Simulation summary

Crystal; Symmetry; Method; Remark; Enthalpy of formation [eV atom⁻¹]
Sc2InAl2N5; C2/m; optB88-vdW; doubtful: it includes the strain energy of another functional's geometry; -1.50